According to rev-vdW-DF2, Hf(cyclo[C(CH2)CHCHCHCH])(CH3O)(MeCp)(CH3) adsorbed on Si-terminated HfSi(210) (axes b < c < a) (remark: an adsorbate's ring lies on the surface, and has nearly left its metal) has a minimum adsorbate–surface Hf–Si distance of 2.83 Å, a nearest-neighbour distance from adsorbate Hf to surface Hf of 3.31 Å, a minimum adsorbate–surface C–Hf distance of 2.31 Å, a minimum adsorbate–surface H–Hf distance of 2.24 Å, a minimum adsorbate–surface O–Hf distance of 2.11 Å and a max. Hf-C bond length (adsorbate) of 2.61 Å.